Calculated properties

r²SCAN gives BaCdPt (P4/nmm) a DOS near EF (about ±0.2 eV) of 0.271 states/eV per atom.
SevenNet-0 (machine-learned potential) predicts that InSnTi4 (P-6m2) has a lowest optical-branch frequency at the BZ center (negative for an imaginary mode) of 24.95 cm^-1.
PET-OMat-S (machine-learned potential) predicts that S3Sc5SeSi (Cm) (biaxially strained by -2.4% in the (010) plane) has an average volume per atom of 18 Å^3/atom.
HSE predicts that CNSc2Y6 (P4/mmm) has a calculated E_gap of 0.0 eV.
mBEEF gives CdHgMg2Te4 (P3m1) a formation enthalpy of -0.7 eV atom⁻¹.
AM05+U predicts that CsGdSeS (P2/m) has a net spin moment of 1.8 Bohr magnetons per atom.
HSE06@PBE gives GaAl3As2P2 (Pm) (-1.5% uniaxial strain along [010]) a calculated E_gap of 2.0 eV.
vdW-DF3-opt2 gives oxygen difluoride (Pnma) an average volume per atom of 14 Å^3/atom.